{"compound": "BaFeNiP2", "space_group": "Imm2", "method": "r2SCAN", "near-Fermi-level density of states (DOS, window half-width ≈ 0.4 eV) [states/eV per atom]": 0.517, "maximum spin magnetic moment on a single atom [μ_B]": 2.361}
{"compound": "HfZr3Ti4N8", "space_group": "R3m", "system": "V substituting for Ti (site 3 of 4), 8.33% V", "method": "MS-B86bl", "near-Fermi-level density of states (DOS, window half-width ≈ 0.4 eV) [states/eV per atom]": 0.377}
{"compound": "Si7C5Ge2", "space_group": "Imm2", "system": "neutral Si vacancy defect (Vac_Si) (site 3 of 4), 28 atoms per supercell", "method": "r2SCAN", "near-Fermi-level density of states (DOS, window half-width ≈ 0.4 eV) [states/eV per atom]": 0.141}
{"compound": "full-Heusler Co2MnGa", "system": "Au substitutional on Ga (Au_Ga), 1 of 8 replaced", "method": "r2SCAN", "near-Fermi-level density of states (DOS, window half-width ≈ 0.4 eV) [states/eV per atom]": 0.802, "spin polarization near the Fermi level [%]": -14.35, "total spin moment ms of the cell [μ_B]": 40.12, "maximum spin magnetic moment on a single atom [μ_B]": 3.202}
{"compound": "Cu3Au-type Pt3In", "system": "Ge substitutional on Pt (Ge_Pt), 1 of 24 replaced", "method": "HSE12s", "near-Fermi-level density of states (DOS, window half-width ≈ 0.4 eV) [states/eV per atom]": 0.391}
{"compound": "blue gold (AuIn2)", "system": "Lu substitutional on In (Lu_In), 1 of 16 replaced", "method": "PBEsol+U", "near-Fermi-level density of states (DOS, window half-width ≈ 0.4 eV) [states/eV per atom]": 0.355}
{"compound": "SrAgIn", "space_group": "P31m", "system": "Pd substitutional on Ag (Pd_Ag) (next to 3 In and 6 Sr), 1 of 9 replaced", "method": "HSE06", "near-Fermi-level density of states (DOS, window half-width ≈ 0.4 eV) [states/eV per atom]": 0.487}
{"compound": "HfWMo2Si8", "space_group": "Cmmm", "method": "BLYP", "near-Fermi-level density of states (DOS, window half-width ≈ 0.4 eV) [states/eV per atom]": 0.220}
{"compound": "TiPt12In3", "space_group": "P4/mmm", "system": "neutral Pt vacancy (site 3 of 5), 32-atom cell", "method": "OFR2", "near-Fermi-level density of states (DOS, window half-width ≈ 0.4 eV) [states/eV per atom]": 0.597}
{"compound": "YZr5Ti6Ir6", "space_group": "P-1", "system": "far pair", "method": "PBEsol", "near-Fermi-level density of states (DOS, window half-width ≈ 0.4 eV) [states/eV per atom]": 0.812}
{"compound": "Fe2TlS2", "space_group": "I4/mmm", "system": "neutral S-on-Tl antisite, 25-atom cell", "method": "r²SCAN+SOC", "near-Fermi-level density of states (DOS, window half-width ≈ 0.4 eV) [states/eV per atom]": 0.405}
{"compound": "Ag6ZnGa5", "space_group": "C2/m", "system": "neutral Ga-on-Ag antisite (site 2 of 2), 36-atom cell", "method": "r2SCAN", "near-Fermi-level density of states (DOS, window half-width ≈ 0.4 eV) [states/eV per atom]": 0.311}